DFT-HSE06 predicts that Sr3Ga2O6 (R-3m) has a calculated direct gap Eg^dir of 4.44 eV and a calculated band gap with SOC of 4.39 eV.
r2SCAN+D4 gives Ag4Ta7VF48 (P1) (remark: the magnetic order is undecided) a net spin moment of 0.07 μB/atom.
DFT-r2SCAN predicts that thortveitite (Sc2Si2O7) has a high-frequency dielectric constant of 3.33, a minimum optical phonon frequency at q = 0 of 139 cm-1 and a frequency of the highest optical mode at the Γ point (LO–TO splitting included) of 1226 cm-1.
r2SCAN+rVV10 predicts that Pr12Ni6Cd (Im-3) has a ΔHf of -0.20 eV atom⁻¹.
the study of adsorption in HSE06+D4 (starting from r2SCAN+rVV10's structures) gives the (001) surface of Cu3SI (P21) a CO adsorption energy (HSE06+D4) of -0.17 eV.
DFT-r2SCAN gives the (20-21) surface plane of BaMg2P2 (P-3m1) a surface energy γ of 0.68 J/m2.
DFT-r2SCAN gives Pt7Ge (Fm-3m) a ΔHf of -0.12 eV atom⁻¹.
DFT-r2SCAN predicts that Sc2MgAl5 (P4/mmm) has a modulus of rigidity of 73 GPa and a Young modulus of 169 GPa.
DFT-r2SCAN gives the (100) surface plane of LaPt2Si2 (P4/nmm) a work function of 3.98 eV.
DFT-HSE06 gives Sc2Se3 (Fddd) a mean atomic volume of 24.2 Å^3/atom.
r2SCAN, with faces that a learned potential relaxed and DFT didn't gives TiNb3O6 (R-3) an energy of formation of a 5 nm nanocrystal based on surface slabs optimised with an ML potential instead of DFT of -2.664 eV atom⁻¹.
DFT-HSE06 gives NbV3O8 (Cmmm) a ΔHf of -2.67 eV atom⁻¹.